Task: estimate the the mean of r²SCAN and BEEF-vdW result for oxygen on a monolayer of Pd on Au(111), after 3 L of O2 at 350 K.
Answer: differential E_ads(O) at final coverage -1.39 eV and adsorption energy averaged over all adsorbed O atoms -1.35 eV

Task: estimate the BEEF-vdW (VASP, free layers: 3, k points: 12, layers: 7) result for oxygen chemisorbed on a one-atom-thick rhenium overlayer on osmium on the (0001) face of ruthenium at +0.6 percent strain.
Answer: adsorption energy E_ads of O at 1/4 monolayer -3.24 eV, differential O adsorption energy from 1/4 to 1/2 ML -3.19 eV and differential O adsorption energy from 1/2 to 1 ML -2.85 eV